Simulation summary

the reaction Ru(CH2CHCHCH2)(CO)3* → Ru(CO)3* + CH2CHCHCH2* on Ru(0001) precovered with 10.1 H per nm², 1.59 nm² cell | RPBE//rev-vdW-DF2 (remark: a ligand is bound by another atom than usual; the barrier may be too high, as the path starts above the reactants' lowest state; the search may have missed a lower arrangement of the layer; no saddle was found on the path) | E_a along the proposed path (from the adsorbed reactant) 0.64 eV
solid Ga2(C4H11OSi)2(CH2SiMe3)4 (C4H11OSi has SMILES C[Si](C)(C)C[O-], CH2SiMe3 has SMILES C[Si](C)(C)[CH2-]), P-1 phase, molecular solid, 2 formula units in each primitive cell | rev-vdW-DF2 | mean r(Ga–O) 1.995 Å | mean r(Ga–C) 1.978 Å | shortest H···H contact between neighboring molecules 2.12 Å | nearest C–H distance between neighboring molecules 2.75 Å | nearest Si–H distance between neighboring molecules 3.44 Å
hydroxylated β-Ga2O3(010), with 5.8 terminal OH and 5.8 bridging OH per nm², C atom (in C2H5Ga; bonded to 3 H and C) of the adsorbed product of the step O-H* + O-GaEt2* → (O)2GaEt* + C2H6 (earlier: GaEt3 binds at O-H and loses Et as C2H6), coverage 0.73 per nm² | PBEsol ΔSCF on r2SCAN+rVV10 geometries (remark: not checked against measurements; the product may have lower forms) | C 1s XPS chemical shift vs. C bonded to 3 H and one C in gaseous TEGa -0.98 eV
reaction Cu(hfac)2(g) + CH3CH2OH(g) → Cu(s) + 2 Hhfac(g) + CH3CHO(g), Hhfac: hexafluoroacetylacetone (enol), hfac: hexafluoroacetylacetonate | rev-vdW-DF2 (remark: this method missed its lab check, putting depositions too far uphill) | reaction energy (electronic) -0.17 eV | reaction free energy ΔG(T = 200 °C, p_i = 1 bar for each gas) -1.21 eV | reaction free energy ΔG(T = 300 °C, p_i = 1 bar for each gas) -1.40 eV | reaction free energy ΔG(T = 400 °C, p_i = 1 bar for each gas) -1.59 eV
supported Ni cluster (5 atoms) on clean TiO₂(110) in the rutile structure, adsorbed without reacting with the surface | GGA-PBEsol (remark: the same calculation in r2SCAN+rVV10 missed its lab check; the program warned about an electronic state; depends on the slab's thickness) | energy change on going from the flat-lying to the heaped or upright form -0.96 eV
wurtzite-phase ZnO(0001) ALD starting surface with 5.6 bridging hydroxyls (OH) per nm², reaction O-H* + Zn(iPr)2 → O-Zn(iPr)* + C3H8 (first ligand exchange), surface cell area 1.08 nm² | r2SCAN+rVV10 (remark: the polar slab has an unscreened field) | ΔZPE‡ (transition state minus adsorbed state) -0.11 eV | zero-point vibrational energy (ZPVE) correction to the TS energy, relative to the separated reactants -0.12 eV | ZPE correction to the adsorption energy of the unreacted adsorbed state -0.01 eV | change in zero-point energy from the separated reactants to the separated products 0.02 eV
GaF₃(01-12) with one added GaF₃ unit, reaction Ga(OCH3)3* → Ga(OCH3)3(g) at the added Ga atom (originally bonded to 6 F), surface unit cell of 2.01 nm² | HSE06-D3(BJ)//r2SCAN+rVV10 (remark: not checked against measurements) | energy cost of releasing the etch product from the surface into the gas phase 4.03 eV
Si₂CN₄ (space group Aea2), Rh-for-Si substitution (Rh_Si) | HSE | no-phonon line energy for hole trapping by the defect in charge state -2 3.69 eV | lattice relaxation energy for hole capture by the -2 charge state 0.92 eV | photoluminescence peak energy for radiative recombination of a valence-band hole with the defect in charge state -2 2.77 eV | emission bandwidth at 300 K for hole capture by a center of charge -2 0.70 eV
hydroxyl-covered (0001) face of alpha-Al₂O₃ with 15.3 bridged OH groups/nm², band of the C-O stretch of CO bonded to Ru (the lower in wavenumber of 2 such; one mode per cell) at the reacting site after the step Ru(chd)(CO)3 → Ru(chd)(CO)2* + CO (chd = 1,3-cyclohexadiene), 1.4 nm² supercell | r2SCAN+rVV10 (remark: such values missed their lab check in r2SCAN+rVV10; the product may have lower forms) | harmonic normal-mode frequency 1966 cm-1 | ν̃_harm with H replaced by ²H 1965 cm-1
bulk CuCl2 (space group C2/m), etch reaction CuCl2(s) + 2 iPrOH(g) → Cu(OiPr)2(g) + 2 HCl(g) | rev-vdW-DF2//r2SCAN+rVV10 (remark: only r2SCAN+rVV10 has a lab check's verdict) | overall reaction energy, normalized per atom removed 2.71 eV
amorphous WO3, one He atom | r2SCAN+rVV10 (remark: not checked against measurements; a learned potential made the glass; its cells are open ones, with large voids; in some cells the top is approximate, as no saddle converged, or counted from a lower form of the glass, or the barrier is only a lower bound for its path, or a lower path may be missing) | median diffusion barrier over 3 cells (highest point on the lowest-barrier path through the glass, relative to the lowest-energy site) 0.01 eV | ZPE-corrected diffusion barrier (highest point on the lowest-barrier path through the glass, relative to the most stable site, median of 3 cells) 0.00 eV
InAlP₂ (space group P-4m2), As-for-In substitution (As_In) | DD-RSH-CAM | nearest-neighbour As–P distance, charge state +2 2.36 Å | off-center displacement of As (charge state +2) 0.02 Å | nearest-neighbour As–P distance, charge state +1 2.44 Å | off-center displacement of As (charge state +1) 0.00 Å | nearest-neighbour As–P distance, charge state 0 2.51 Å | off-center displacement of As (charge state 0) 0.02 Å
rhombohedral BaTiO₃ (space group R3m), Gd-for-Ti substitution (Gd_Ti), μ_i = μ_i(pure element) for every species | rev-vdW-DF2 with HSE06 band edges (remark: the guest's 4f shell is frozen; not checked against measurements) | E_form (E_F at midgap) 1.52 eV | favoured charge state with the Fermi energy at the middle of the band gap -1 e
Ga(CH₃)F₂ + HF → GaF₃ + CH₄ (gas-phase protonolysis) | r2SCAN-D4//ωB97X-D3(BJ) (remark: the same calculation in ωB97M-V missed its lab check on activation energies) | 298 K activation enthalpy for the singlet channel measured from the separated-reactant asymptote 26.0 kJ/mol
interstitially incorporated H close to where an amorphous Al₂O₃ film meets a single layer of MoS₂, monolayer MoS₂, 0.4 Å from interface 1, O CN = 1 at q = +1, S CN = 1 at q = -1 | HSE06+D3(BJ) (remark: one site in one model; its depth differs with its charge) | total spin magnetization in charge state +1 0.00 Bohr magnetons | distance from the H atom to its nearest bonded neighbor, O, in the +1 charge state 0.982 Å | IAO atomic charge of H for the defect in charge state +1 0.41 e
Si dangling bond (backed by three O) with added F near the interface of nitrided SiO2 on Si(110), 6.1 Å deep in a-SiO₂, measured from interface 1 | HSE (remark: one site in one model; the site was built around H, so may be tight; a lower structure may be missing; not checked against measurements) | binding energy of F relative to an interstitial F 5.9 Å into the amorphous SiO₂, E_F at the valence-band maximum of Si (positive = bound) 3.92 eV | E_b (>0 bound) vs. interstitial F at 5.9 Å in a-SiO₂, E_F at Si mid-gap 3.72 eV | E_B for F relative to F_i 5.9 Å into a-SiO₂ (E_F at Si CBM, E_B > 0 bound) 3.16 eV
Pt(CH₂CHCH₂)₂ + N₂O → PtO(CH₂CHCH₂)₂ + N₂ (O transfer, gas phase) | r2SCAN-D4//ωB97X-D3(BJ) (remark: the same calculation in ωB97M-V missed its lab check on transition metals' reaction enthalpies; a species has a lower, rearranged form) | ΔH_r(T = 298 K) 0.9 kJ/mol
Ge(100)-2×1 saturated with one OH and one H per dimer (OH groups aligned on one side of the row), band of the antisymmetric N-C stretch of CH3 bonded to N (3 modes per cell) at the reacting site after the step O-H* + Hf(NMe2)4 → O-Hf(NMe2)3* + HNMe2, 1.3 nm² supercell | GGA-PBEsol (remark: not checked against measurements; another conformer than in r2SCAN+rVV10; the product may have lower forms; rough, from few k-points) | per-cell infrared absorption intensity summed over x and y in the surface plane 96 km/mol
hexagonal La₂O₃ (space group P-3m1), O self-interstitial (Oᵢ), spin magnetic moments of 1 and 0 μB in charge states -1 and -2, respectively | r2SCAN + one-dimensional multiphonon theory with HSE06 coupling (remark: one charge is never the lowest (negative U); the host also self-traps holes; from an extrapolated curve; near or past the s-wave limit, so it only shows fast capture; depends on where the coupling is taken; such values missed their lab check badly, and real capture can be far faster) | direct multiphonon hole capture cross-section at 300 K, charge state -2 4e-14 cm²
clean (001) surface of monoclinic ZrO₂, ordered monolayer of the alcohol C18H38O (R-OH → RO* + H*, R = octadecyl, H* on a surface anion), molecular coverage 3.73 nm⁻², 1 per periodic cell | rev-vdW-DF2 | number of gauche defects in the chains 0 per cell | avg. no. of bonds to substrate 2 per molecule | avg. bond length, adsorbate O to substrate Zr 2.17 Å
Ti₂CN (space group I4₁/amd), Ir-for-C substitution (Ir_C), alloy with an ordered atomic arrangement | optB86b-vdW on r2SCAN geometries (remark: not checked against measurements) | solution energy of Ir relative to bulk Ir and diamond 5.83 eV
C_O with added H near the a-Al₂O₃/a-InGaZn₄O₇ interface, 1.9 Å deep in a-InGaZn₄O₇, measured from interface 1 | r²SCAN (remark: one site in one model; one charge is only metastable; the glass itself may hold the carrier; the passivant doesn't stay bonded at the defect; includes a wider rearrangement of the stack; its depth differs with its charge; the same calculation in HSE06 missed its lab check) | (+3/+2) charge transition level above the VBM of amorphous InGaZn₄O₇ 1.35 eV
amorphous In-Zn oxide (In:Zn = 2:1), O atom (bonded to 5 In; to 4 In without the defect; 2.58 Å from the defect) at interstitial H (charge -1; as H on metal; nearest metals In at 2.0 Å, In at 2.1 Å, In at 2.8 Å, In at 3.0 Å and Zn at 3.0 Å) | LAK on r2SCAN geometries (remark: such values missed their lab check; a learned potential made the glass; usually not the lowest form at this charge; includes a lasting rearrangement of the glass) | ¹⁷O NMR quadrupolar coupling parameter C_Q 1.08 MHz
amorphous In-Ga-Zn oxide (In:Ga:Zn = 5:1:6), Zn atom (bonded to 4 O at 1.94 to 2.01 Å), defect-free, quenched sample 7 | r2SCAN with semicore states (remark: such values missed their lab check; a learned potential made the glass) | zinc-67 quadrupolar coupling C_Q -11.6 MHz
fluorinated (-111) facet of m-HfO₂ carrying 18.3 F per square nanometre, reaction Hf* + 4 F* + 4 H2O(g) → Hf vacancy + Hf(OH)4(g) + 4 HF(g) at a top Hf atom (originally bonded to 6 F; already out on the surface, 6.3 Å from its lattice site), for a reconstructed variant of the surface, lateral cell area 1.31 nm² | rev-vdW-DF2//r2SCAN+rVV10 (remark: r2SCAN+rVV10 missed its lab check on which materials etch; the surface has many rebuilt forms, and lower ones may exist; the surface is metastable, as it has a lower form) | overall reaction energy, normalized per atom removed 4.21 eV
a-GaZnO (Ga:Zn = 1:5), Zn atom (bonded to 4 O; 2.59 Å from the defect) at interstitial H (charge -1; as a hydroxyl; nearest metals Zn at 2.4 Å, Zn at 2.5 Å, Zn at 2.6 Å, Zn at 2.6 Å and Zn at 2.8 Å) | HSE06 on r2SCAN geometries (remark: such values missed their lab check; a learned potential made the glass; it may ionize in a larger cell; metals trap two of the electrons, and in HSE06 such forms are almost never as stable as charge +1; includes a lasting rearrangement of the glass) | zinc-67 quadrupolar coupling C_Q 26.8 MHz
AlP (F-43m) at 6.25% S occupancy of the P site (1.5×10²¹ S atoms per cm³), neutral dopants in a periodic supercell, undoped r2SCAN lattice parameters, without SOC | LAK on r2SCAN geometries (remark: the same calculation in HSE06 missed its lab check) | computed shift in band-gap energy when the undoped host is given as many electrons, balanced by a uniform positive background charge -0.013 eV | optical effective mass of the undoped host with the same number of electrons added in a jellium background 0.483 m0 | bare plasma frequency ω_p of the dopant-free host with equally many electrons in jellium 2.08 eV
Li and Zr co-doped wurtzite GaN (12.5% and 25% of cation sites, respectively), zero stress, single Ga₃₀Zr₁₂Li₆N₄₈ SQS, lowest-energy unconstrained switching path found, 48 f.u. reversed | LDA (remark: not checked against measurements) | polarization switching barrier 64.1 meV per formula unit
unpassivated GaP(110) surface, etch step (*Br)2(*PH)GaBr → the surface without it + GaBr3(g) (GaBr3 leaving; once the site has reacted with 3 HBr), surface unit cell of 1.25 nm² | r2SCAN+rVV10 | zero-point energy correction to the reaction energy, products separated -0.04 eV
amorphous Co65Ta35, melt-quenched, begun with parallel moments | LDA on PBEsol geometries (remark: from only two cells; a learned potential made the glass) | DOS at E_F 1.1 states/(eV atom)
gaseous GeOBr2, name: dibromooxogermanium | G0W0@ωB97X-D3(BJ)//ωB97X-D3(BJ) | electron binding energy of occupied level 1, numbered downward from the highest with degenerate levels taken together 10.8 eV | electron binding energy of occupied level 2, numbered downward from the highest with degenerate levels taken together 11.1 eV | electron binding energy of occupied level 3, numbered downward from the highest with degenerate levels taken together 11.7 eV | electron binding energy of occupied level 4, numbered downward from the highest with degenerate levels taken together 12.0 eV | electron binding energy of occupied level 5, numbered downward from the highest with degenerate levels taken together 12.0 eV | electron binding energy of occupied level 6, numbered downward from the highest with degenerate levels taken together 12.9 eV
GaMe3-adsorbed clean Au(111) slab, associative (non-dissociative) adsorption at 0.86 nm⁻² | r2SCAN+rVV10 (remark: this method missed its lab check; the real surface's reconstruction is left out; at best metastable, as a reacted form is lower in r2SCAN+rVV10) | adsorption energy (negative if bound) -0.83 eV